cubic MgZrIrAl in F-43m, #216
functional: DFT (r2SCAN)
compression modulus: 151 GPa

tetragonal HfZrMoAu in P4mm, #99
functional: DFT (PBEsol)
C13: 123.6 GPa
C33: 199.0 GPa
C44: 46.96 GPa
Drude plasma energy ħω_p averaged over directions: 4.795 eV
basal-plane Drude plasma energy ħω_p: 4.748 eV
Drude plasma frequency for light polarized along c: 4.887 eV

tetragonal SrCa2Zn in P4mm, #99
functional: DFT (PBEsol)
Θ_D (elastic): 224.9 K

Sc2Zn2AsSbO2 in P4mm
functional: DFT (PBEsol)
ΔH_f: -1.62 eV atom⁻¹

tetragonal Zr4TiZn in P4/mmm, #123
functional: optB88-vdW
ΔH_f: -0.06 eV atom⁻¹

monoclinic ordered Ta0.5Nb0.5Pt in C2/m, #12
functional: PET-MAD-S 1.6 (machine-learned potential)
frequency of the lowest Γ-point optical mode (negative values denote imaginary frequencies): 73.19 cm^-1

rhombohedral Ga4AlP2As3 in R3m, #160, (0001) in-plane biaxial strain of +1.5%
functional: DFT (PBEsol)
frequency of the lowest Γ-point optical mode (negative values denote imaginary frequencies): 45.46 cm^-1

Si5C3 in R3m
functional: DFT (r2SCAN)
V/N: 12.4 Å3/atom

monoclinic Mg2Zn4S2Te3Se in C2, #5
functional: DFT (r2SCAN)
orientationally averaged electronic relative permittivity ε_r,∞: 6.056
directionally averaged long-wavelength refractive index: 2.461

hexagonal TiTaInC in P63mc, #186, using the TiVInC cell parameters
functional: LAK
electronic density of states near the Fermi level (within about 0.2 eV): 0.323 states/eV per atom

monoclinic Pd5Sn in C2/m, #12, (010) in-plane biaxial strain of +1.5%
functional: hybrid DFT (HSE06)
electronic density of states near the Fermi level (within about 0.2 eV): 0.375 states/eV per atom
strain energy: 2.677 meV per atom
avg. in-plane stress (+ = tension): 1.643 GPa

Zr2NiIn in P4/mmm
functional: PET-OMat-S (machine-learned potential)
frequency of the lowest Γ-point optical mode (negative values denote imaginary frequencies): 90.84 cm^-1

monoclinic ordered Ga0.5Al0.5As in P21/m, #11
functional: PET-OMAD-S (machine-learned potential)
arithmetic mean of the Voigt and Reuss shear moduli: 29.96 GPa
E_VRH: 76.99 GPa
ν_VRH: 0.285
empirically estimated Vickers hardness: 4.525 GPa
isotropic aggregate V_P: 4.766 km/s
S-wave velocity of the polycrystalline material: 2.615 km/s

VW in Fd-3m, +1.5% biaxial strain in the (111) plane
functional: hybrid DFT (HSE06)
calculated electronic band gap: 0.00 eV

Sr2AuP in Fm-3m
functional: BLYP
calculated electronic band gap: 0.70 eV

rhombohedral Cd2Hg2ZnSe5 in R3m, #160
functional: BEEF-vdW
frequency of the lowest Γ-point optical mode (negative values denote imaginary frequencies): 15.38 cm^-1